ωB97X-D3(BJ) run on reactant complex of the gas-phase protolysis Cu(iPr-amd) + HI → CuI + HiPr-amd, singlet; HiPr-amd: N,N'-diisopropylacetamidine, iPr-amd: N,N'-diisopropylacetamidinate finished: entropy at 298 K and 1 bar relative to the separated reactants = -146.8 J/(mol K), Cu-H distance (additional bond between the two reactants) = 1.51 Å, Cu-H Mayer bond order (additional bond between the two reactants) = 0.49, total Hirshfeld charge on the first reactant's atoms = 0.10 e
RPBE on r2SCAN geometries run on Zr_Ta in a-Ta₂N, avg. over sites (remark: not checked against measurements; a learned potential made the glass) finished: substitution energy (against bulk Zr and bulk Ta) = -0.54 eV
r2SCAN-D4//ωB97X-D3(BJ) run on reaction of Co(CH₂CHCH₂)(CO)₃ with CH₃OH to form Co(CH₃O)(CO)₃ and CH₃CHCH₂ in the gas phase (remark: the same calculation in ωB97M-V missed its lab check on activation energies) finished: activation enthalpy at 298 K (from separated reactants, triplet path) = 140.1 kJ/mol
HSE06 ΔSCF on r2SCAN+rVV10 geometries run on Si(100)-2×1 surface saturated with H–Si–Si–OH dimers, all oriented the same way within a row, C atom (in CH4O2S, which has no bond to the surface; bonded to 3 H and S) of reacted MeSO3H (split into CH4O2S (with no bond to the surface) and O (on Si)), surface concentration Γ = 0.85 nm⁻² (remark: not checked against measurements; other products may be lower) finished: core-level C 1s binding-energy shift (relative to C bonded to 3 H and S in gaseous MeSO3H) = -2.51 eV
harmonic transition-state theory on optB88-vdW//rev-vdW-DF2 run on decomposition of the HCl adsorbate to Cl and H adatoms on mixed Hf/N-terminated HfN(100) (remark: the same calculation in rev-vdW-DF2 missed its lab check on barriers; the program warned about an electronic state; probably too high; no saddle, as the path falls straight to the products; a reactant or product has no intact minimum) finished: log10 of the backward rate constant in s⁻¹ (300 °C, per site at unit coverages) = -9.1
PBEsol run on (Y, Al) co-substituted perovskite CaTiO₃ (2 Y on Ca sites and 2 Al on Ti sites per 8 formula units), single SQS realization, relaxed to zero stress then held at constant strain, P1 symmetry, a ≤ b ≤ c in the pseudocubic frame, monodomain state at 0 K (remark: the same calculation in r2SCAN+rVV10 missed its lab check; the perovskite cell's tilts and polarity may come from its cation order; the cell is polar, so this may be a frozen ferroelectric's response; r2SCAN+rVV10 overestimates undoped CaTiO3's permittivity) finished: permittivity between fields of ±1 MV/cm (along a) = 72.7, polarization induced by 1 MV/cm (along a, in the stiffer sense) = 6.31 μC/cm², energy density stored at 1 MV/cm (along a, in the stiffer sense) = 3.01 J/cm³, polarization induced by 1 MV/cm (along a, in the softer sense) = 6.39 μC/cm², energy density stored at 1 MV/cm (along a, in the softer sense) = 3.03 J/cm³
r2SCAN+rVV10//rev-vdW-DF2 run on AlI surface species on an Al₃Ta(110) slab with aluminum termination (remark: the same calculation in rev-vdW-DF2 missed its lab check on binding energies; the surface itself rearranges; some starts fell apart, so it may be short-lived) finished: harmonic free energy of adsorption at 10 Pa (200 °C) = -0.75 eV, harmonic free energy of adsorption at 10 Pa (300 °C) = -0.51 eV, harmonic free energy of adsorption at 10 Pa (400 °C) = -0.26 eV
r2SCAN+rVV10 run on unsupported slab model of β-Ga₂O₃(001) built from 6 cation layers of the C2/m crystal, 2×1 slab supercell, top and bottom each binding 2 NH₃ per 37 Å² cell, (hkl) in the 12.2 × 3.0 × 5.8 Å setting (remark: not checked against measurements; sensitive to the arrangement of H) finished: change from the bulk in the spacing between cation layers 1 and 2 (counted from the face with the higher vacuum level) = 0.0 %, change from the bulk in the spacing between cation layers 2 and 3 (counted from the face with the higher vacuum level) = 0.0 %, change from the bulk in the spacing between cation layers 3 and 4 (counted from the face with the higher vacuum level) = -0.1 %, change from the bulk in the spacing between cation layers 4 and 5 (counted from the face with the higher vacuum level) = 0.0 %, change from the bulk in the spacing between cation layers 5 and 6 (counted from the face with the higher vacuum level) = 0.0 %
r2SCAN+rVV10 run on van der Waals bilayer of WSSe in AbA BcB registry with the Se sides of its two Se-W-S layers facing each other, registry given bottom first, anions in caps, applied E_z = D/ε0 with z pointing up, frozen ions (remark: not checked against measurements) finished: calculated band gap at 2 V/nm = 1.487 eV
rev-vdW-DF2 run on H elimination from cyclo[C(CH₂)CHCHCHCH]* to give cyclo[C(CH₂)CCHCHCH]* + H* on the Si-terminated (011) face of PtSi (b < a < c) (remark: not checked against measurements) finished: reaction energy (each species adsorbed separately) = 0.45 eV
r2SCAN run on baddeleyite (ZrO₂), Naᵢ finished: Bader charge of the Na atom (defect charge +1) = 0.82 e
r2SCAN+rVV10 run on a free-standing (100) film of 8 cation layers cut from polar orthorhombic (Pca21) Hf0.5Zr0.5O2, polar axis c, Hf and Zr in alternate planes, in-plane lattice relaxed, with areas as cut, bare, faces named by its polarization as cut (remark: not checked against measurements; the film left that phase as it relaxed, and what it became depends on the search) finished: mean bond length of O bound to 2 cations (at the polarization's negative face) = 1.98 Å, mean Bader charge of O bound to 2 cations (at the polarization's negative face) = -1.24 e, mean bond length of O bound to 4 cations (at the polarization's negative face) = 2.22 Å, mean Bader charge of O bound to 4 cations (at the polarization's negative face) = -1.36 e
r2SCAN-D4//ωB97X-D3(BJ) run on product complex of the gas-phase ligand exchange SiH(N(CH3)2)3 + Al(CH3)3 → Si(CH3)(N(CH3)2)3 + AlH(CH3)2, singlet state (remark: not checked against measurements) finished: enthalpy at 298 K relative to the separated reactants = -93.5 kJ/mol
r2SCAN ΔSCF on r2SCAN+rVV10 geometries run on Ir(111), with a quarter layer of O in fcc hollows (2×2), surface Ir atom (bonded to 9 Ir, and to Cl of the adsorbate; 1.2 Å below the adsorbate-free surface's top heavy atom; one of 2 alike) beside intact adsorbed TaCl5, coverage 0.98 per nm² (remark: its lab check passed, but had no case like this; at best metastable, as a reacted form is lower; a bond of the surface opens) finished: core-level Ir 4f7/2 binding energy (from the Fermi level, calibrated to one measured line) = 60.49 eV, core-level Ir 4f7/2 binding-energy shift (relative to the substrate's own line) = -0.32 eV, initial-state part of the Ir 4f7/2 shift (relative to the substrate's own line) = -0.37 eV, final-state (screening) part of the Ir 4f7/2 shift (relative to the substrate's own line) = 0.05 eV
vdW-DF2 run on HNEt2 adsorbed on bare W(110), adsorbed as the whole molecule, 0.88 per square nanometre finished: shortest bond from adsorbate N to surface W = 2.46 Å
r2SCAN+rVV10 on rescaled r2SCAN geometries run on Ti (space group P6₃/mmc, #194), N bound to a monovacancy, equilibrated vacancies, P_NH₃ = P_H₂ = 1 bar, provided no compound phase forms (remark: not checked against measurements; a site further from the vacancy may bind it more; beyond the dilute limit, so only a formal value) finished: log10 of the solubility in N atoms per host atom (100 °C) = 17.5, log10 of the solubility in N atoms per host atom (400 °C) = 10.6, log10 of the solubility in N atoms per host atom (800 °C) = 7.6
rev-vdW-DF2 run on dmpd adsorbed on Ru(0001), dmpd: 2,4-dimethylpentadienyl finished: shortest bond from adsorbate C to surface Ru = 2.13 Å, shortest bond from adsorbate H to surface Ru = 2.01 Å, C-H bond length within the adsorbate = 1.14 Å, longest C-C bond length within the adsorbate = 1.51 Å
ωB97M-V//ωB97X-D3(BJ) run on gaseous SiCl(NMe2), name: chloro(dimethylamido)silicon finished: ground-state spin multiplicity = 1
ωB97X-D3(BJ) run on gas-phase abstraction Ru(C2H5)Cp(CO)2 + OH → Ru(C2H4)Cp(CO)2 + H2O finished: Hirshfeld charge on the Ru in the first product = 0.32 e, O-H distance (new bond in the second product) = 0.96 Å, O-H Mayer bond order (new bond in the second product) = 1.00, Hirshfeld charge on the O in the second product = -0.33 e
ωB97X-D3(BJ) run on gaseous AlH2(NCO)⁻, doublet, anion of: dihydrido(isocyanato)aluminium finished: Hirshfeld charge on the Al atom = 0.00 e, Hirshfeld charge on each H atom = -0.23 e, Hirshfeld charge on the isocyanato ligand = -0.53 e, Hirshfeld spin population on the Al atom = 0.82, Hirshfeld spin population on each H atom = 0.05, Hirshfeld spin population on the isocyanato ligand = 0.08
LAK on r2SCAN geometries run on amorphous In-Ga-Zn-O (In:Ga:Zn = 2:1:1), Zn atom (bonded to 4 O; 3.64 Å from the defect) at an O vacancy (charge +2; the missing O was bonded to 3 In and 1 Zn; nearest metals Zn at 2.1 Å, In at 2.2 Å, In at 2.8 Å, In at 2.9 Å and Ga at 3.1 Å) (remark: such values missed their lab check; a learned potential made the glass; includes a lasting rearrangement of the glass; the sign means little, as η is near 1) finished: quadrupole coupling C_Q of ⁶⁷Zn = -22.7 MHz
r2SCAN-D4//ωB97X-D3(BJ) run on gas-phase dissociative ionization e⁻ + NbCl4(SMe) → NbCl3(SMe) + Cl⁺ + 2 e⁻ (remark: not checked against measurements) finished: thermochemical threshold energy at 0 K = 16.14 eV
PBE0-D3(BJ)/SMD//B3LYP-D4 run on the aqueous cleavage of the Si-N bond of Si(NH2)3-NHSiH3 (a cluster model of silicon nitride) by water, 3 further explicit waters, in pure water, associative path (remark: this method missed its lab check) finished: Gibbs energy of the reactant complex relative to the separated reactants (25 °C) = 4.3 kJ/mol, Gibbs energy of the first transition state relative to the separated reactants (Si-O forms, 25 °C) = 71.1 kJ/mol, Gibbs energy of the first intermediate relative to the separated reactants (adduct, 25 °C) = -9.2 kJ/mol, Gibbs energy of the second transition state relative to the separated reactants (H transfer, 25 °C) = 29.0 kJ/mol, Gibbs energy of the second intermediate relative to the separated reactants (adduct, 25 °C) = 24.8 kJ/mol, Gibbs energy of the third intermediate relative to the separated reactants (adduct, 25 °C) = 10.1 kJ/mol
PBEsol on r2SCAN geometries run on single interstitial Mo atom in a-SiOCN:H with 11% H, charge state +1, E_F at midgap, averaged over the lowest-energy site of each cell (remark: not checked against measurements; the glass is a bond-switching model) finished: solution energy (against bulk Mo) = 4.82 eV, solution energy (against a free Mo atom) = -2.29 eV
rev-vdW-DF2 run on NH₃(ads) on C₆H₆-precovered Mo(110) with a C₆H₆ areal density of 1.1 × 10^14 cm⁻², A = 1.75 nm² finished: shortest bond from adsorbate N to surface Mo = 2.30 Å, longest N-H bond length within the adsorbate = 1.03 Å
r2SCAN+rVV10 run on amorphous SiO2 with 4.1 OH per nm², reaction [C2H3O2]* + Mo(cht)(CO)3 → [C2H3O2]Mo(cht)(CO)2* + CO (Mo(cht)(CO)3 = tricarbonyl(cycloheptatriene)molybdenum) at a full inhibitor layer of acetic acid (bound by AcOH + OH* → C2H3O2* + H2O; 3.4 per nm²), less one molecule per cell,, 1.45 nm² cell (remark: not checked against measurements; an unconfirmed saddle; one patch of a glass that a learned potential made; the slab has a lower form) finished: transition-state energy (relative to the separated reactants) = 0.86 eV, activation barrier (from the adsorbed state) = 1.64 eV
ωB97M-V//ωB97X-D3(BJ) run on the gas-phase oxidative addition MoCl4 + NH3 → MoH(NH2)Cl4 (remark: this method missed its lab check on activation energies) finished: activation enthalpy at 298 K (from separated reactants, singlet path) = 177.7 kJ/mol
r2SCAN+rVV10 run on clean Cu(111) surface, full inhibitor layer of p-toluidine (bound by toluidine → C7H8N* + ½ H2), lateral cell area 1.48 nm², 4.0 molecules per square nanometre finished: work function = 3.36 eV
B2GP-PLYP-D3(BJ)//ωB97X-D3(BJ) run on gaseous Nb(NtBu)Br2⁻, triplet, anion of: dibromo(tert-butylimido)niobium (remark: the singlet is spin-contaminated, so the true gap may differ much) finished: electronic energy of the singlet relative to the triplet = 0.14 eV
rev-vdW-DF2//r2SCAN+rVV10 run on bulk Al2O3 (space group R-3c), etch reaction 1/2 Al2O3(s) + 3 HCl(g) + 2 NH3(g) → AlCl3(NH3)2(g) + 1.5 H2O(g) (remark: only r2SCAN+rVV10 has a lab check's verdict) finished: overall reaction energy per atom removed = -1.09 eV
r2SCAN run on AlN, Cᵢ, energetically preferred configuration in each charge state (remark: not checked against measurements) finished: relaxation volume (charge +1, Fermi level at the valence band top) = 13.4 Å³, relaxation volume (charge +1, Fermi level at the conduction band bottom) = 20.2 Å³, slope of the formation energy with tensile biaxial strain in the (001) plane (charge +1, Fermi level at the valence band top) = -157 meV/%, slope of the formation energy with tensile strain under uniaxial stress along [100] (charge +1, Fermi level at the valence band top, minimum over orientations) = -70 meV/%, slope of the formation energy with tensile strain under uniaxial stress along [100] (charge +1, Fermi level at the valence band top, maximum over orientations) = -29 meV/%
rev-vdW-DF2//r2SCAN+rVV10 run on SiCl₄ on F- and NH-terminated β-Si₃N₄(0001) (6.0 and 6.0 per nm², respectively), adsorbed as the whole molecule, 0.67 per square nanometre (remark: not checked against measurements) finished: adsorption energy (negative if bound) = -0.32 eV